oxygen vacancy with incorporated sulfur near the interface between amorphous SiO2 and the amorphous InGaZnO4 beneath it, 1.6 Å from interface 1 on the amorphous SiO2 side | r2SCAN meta-GGA (remark: one site in one model; not checked against measurements) | binding energy (positive if bound) relative to a free S atom (charge 0 before and after): 5.26 eV | binding energy (positive if bound) relative to a free S atom (Fermi level at the VBM of amorphous InGaZnO4): 0.83 eV | binding energy (positive if bound) relative to a free S atom (Fermi level at mid-gap of amorphous InGaZnO4): 2.34 eV | binding energy (positive if bound) relative to a free S atom (Fermi level at the CBM of amorphous InGaZnO4): 3.85 eV